DFT results

r2SCAN ΔSCF run on InGaZnO4 (amorphous, low density, 5.53 g/cm³), Ga atom (with a share of the trapped electrons; neighbours O at 1.84, 1.84, 1.86 and 1.89 Å; nearest metal Ga at 2.70 Å; 2.25 Å from the defect) at an O vacancy (charge 0; the missing O was bonded to 1 In, 1 Ga and 2 Zn; nearest metals In at 1.9 Å, Zn at 2.0 Å, Zn at 2.2 Å, Ga at 2.3 Å and Zn at 3.6 Å) (remark: not checked against measurements; a learned potential made the glass) finished: core-electron binding energy shift ΔCEBE of Ga 2p from the Ga mean in the defect-free film = -0.07 eV